formula & system & theory & effective CN of O & d_mean(O), bond length [Å] \\
\hline
antipolar Pbca phase of Hf0.75Zr0.25O2 with La substituted on 12.5% of the cation sites and 3.12% of the O sites vacant for charge compensation & σ = 0, single SQS configuration, Hf21Zr7La4O62 & r2SCAN+rVV10 & 3.2 & 2.143 \\
Sn-doped orthorhombic Pbcn Hf0.5Zr0.5O2 with 6.25% of cation sites doped & +2% biaxial strain relative to the polar phase's (111) plane, lowest-energy orientation for this phase, one Hf15Zr15Sn2O64 SQS cell & r2SCAN+rVV10 & 2.9 & 2.095 \\
antipolar orthorhombic (Pbca) Hf0.25Zr0.75O2 with Ge on 3.12% of the cation sites & stress-free, one quasi-random Zr24Hf7GeO64 cell & r2SCAN+rVV10 & 3.4 & 2.134 \\
antipolar orthorhombic (Pbca) ZrO2 with Ba on 6.25% of the cation sites and Ta on 12.5% of the cation sites & stress-free, one quasi-random Zr26Ta4Ba2O64 cell & r2SCAN+rVV10 & 3.2 & 2.133 \\